{"formula": "wurtzite AlN doped with 8.33% B on the cation sites", "case": "(0001) film at +1% biaxial strain, one quasi-random Al44B4N48 cell, lowest unconstrained path found for polarization reversal in 48 formula units", "xc": "PBEsol", "remark": "not checked against measurements", "ΔE_sw (switching barrier) [meV per formula unit]": 80.2}